Simulation summary

compound	system	theory	remark	result
CoCp2 adsorbed on amorphous Al2O3 with 7.2 OH per nm²	coverage 0.90 × 10¹⁴ cm⁻², molecular state	r2SCAN+rVV10	one small patch, and a learned potential made the glass; the surface is metastable, as it has a lower form	deformation energy of the surface 0.04 eV; deformation energy of the adsorbate 0.01 eV; interaction energy of the deformed adsorbate and surface -0.90 eV; nonlocal dispersion term of the adsorption energy -0.50 eV
GeH4 adsorbate on the (101) surface of α-cristobalite SiO2 bearing 2.4 Me3SiO– and 2.4 OH groups per nm²	coverage 0.61 × 10¹⁴ cm⁻², molecular state	r2SCAN+rVV10	one of several forms of this termination	deformation energy of the surface 0.02 eV; deformation energy of the adsorbate 0.00 eV; interaction energy of the deformed adsorbate and surface -0.30 eV; nonlocal dispersion term of the adsorption energy -0.23 eV; zero-point energy change on adsorption 0.05 eV; highest harmonic wavenumber of the adsorbate 2194 cm-1
benzotriazole adsorbed on Si(100)-(2×1), with one H on each dimer atom	coverage 0.85 × 10¹⁴ cm⁻², molecular state	r2SCAN+rVV10	-	deformation energy of the surface 0.01 eV; deformation energy of the adsorbate 0.00 eV; interaction energy of the deformed adsorbate and surface -0.39 eV; nonlocal dispersion term of the adsorption energy -0.28 eV
SiH(NMe2)3 adsorbed on fluorinated monoclinic HfO2(-111), with 18.3 F per nm²	coverage 0.76 × 10¹⁴ cm⁻², molecular state	r2SCAN+rVV10	the surface is metastable, as it has a lower form; a bond of the surface opens	deformation energy of the surface 2.43 eV; deformation energy of the adsorbate 0.96 eV; interaction energy of the deformed adsorbate and surface -5.01 eV; nonlocal dispersion term of the adsorption energy -0.35 eV